Crystal	System	Method	Remark	Forward barrier E$_a$,fwd, referenced to the adsorbed reactant [eV]	Transition-state level on the energy profile, with the gas-phase reactant as zero [eV]
reaction Co(acac)3* → Co(CH3C(O)CHC(CH2)O)(acac)2* + H* on Si-terminated CoSi2(111) precovered with 16.1 Si per nm²	1.49 nm² cell, acac: acetylacetonate	optB88-vdW//rev-vdW-DF2	the same calculation in rev-vdW-DF2 missed its lab check on clean surfaces' barriers	2.05	0.10